Computed values

| crystal | space group | case | method | remark | result |
|---|---|---|---|---|---|
| SiO$_{2}$ on 4H-SiC(0001) and (000-1) | - | O atom (bonded to 2 Si at 1.62 to 1.65 Å with an angle of 122°; 2.3 Å from the defect's centre; 3.0 Å into the amorphous SiO2 from the interface at the Si face (0001) of 4H-SiC) at a Si dangling bond (backed by three O) with added Cl (charge 0; 5.0 Å into the amorphous SiO2 from the interface at the Si face (0001) of 4H-SiC) in a stack | r2SCAN ΔSCF on HSE06 geometries | atoms' shifts narrowly missed their lab check; one small model of the interface | core-level O 1s binding-energy shift (relative to the mean line inside the amorphous SiO2 without the defect) 0.03 eV |
| monoclinic HfO2 | P21/c | Mg on Hf's site next to Ta on Hf's site, charge -1, atom: O with 1 Ta at 1.99 Å, 1 Hf at 2.03 Å and 1 Mg at 2.04 Å, 2.0 Å from the defect | r2SCAN ΔSCF | such values missed their lab check | core-level O 1s binding-energy shift (relative to the same site in the perfect crystal) -0.29 eV; core-level O 1s binding-energy shift (relative to the mean over O's sites in the perfect crystal) -0.53 eV; initial-state part of the O 1s shift (relative to the same site in the perfect crystal) -0.25 eV; final-state (screening) part of the O 1s shift (relative to the same site in the perfect crystal) -0.04 eV |
| Cu(100) (clean surface) | - | O atom (bonded to N, and to Cu of the surface) of intact adsorbed N2O, coverage 0.99 per nm² | r2SCAN ΔSCF on r2SCAN+rVV10 geometries | not checked against measurements; at best metastable, as a reacted form is lower | core-level O 1s binding-energy shift (relative to O bonded to N in gaseous N2O, after adding the adsorbate-free surface's work function) -7.07 eV; initial-state part of the O 1s shift (relative to O bonded to N in gaseous N2O, after adding the adsorbate-free surface's work function) -2.26 eV; final-state (screening) part of the O 1s shift (relative to O bonded to N in gaseous N2O, after adding the adsorbate-free surface's work function) -4.81 eV |
| Al$_{2}$O$_{3}$ film on a cation-terminated (001) In$_{0.5}$Ga$_{0.5}$As substrate | - | O atom (bonded to 3 Al at 1.72 to 1.88 Å; 3.5 Å from the defect's centre; 2.8 Å into the amorphous Al2O3 from the interface) at a Ga dangling bond (backed by two As and one O) with added F (charge 0; at the interface) in a stack | r2SCAN ΔSCF on HSE06 geometries | atoms' shifts narrowly missed their lab check; one small model of the interface; the alloy is an ordered stand-in | core-level O 1s binding-energy shift (relative to the same atom without the defect) -0.25 eV |